| formula | space group | system | method | remark | result |
|---|---|---|---|---|---|
| rhombohedral Al₄C₃ | - | N-for-C substitution (5-fold site), substituted fraction x = 1/12 | PBE0 | doubtful | net magnetic moment of the simulation cell (spin only) 0.000 Bohr magnetons; largest local magnetic moment (spin contribution) 0.000 Bohr magnetons |
| cubic Au₃Cu | #221 | (111) face, 4.6 Å slab | GGA-PBEsol | - | average nearest-neighbor distance ⟨d_NN⟩ 2.693 Å; slab thickness between the outermost nuclei 2.435 Å; minimum nearest-neighbour distance 2.693 Å |
| monoclinic ZrSn₃S₈ | #12 | neutral vacancy on the S sublattice (site 1 of 4), 24-atom cell, chemical potentials of the pure elements | MACE-MPA-0 (machine-learned potential) | doubtful: it includes the strain energy of another functional's geometry | energy of formation 1.35 eV |
| Sc2GaN3 | Immm | (010) surface, 4.5 Å film | GGA-PBEsol | - | ionisation energy 4.00 eV |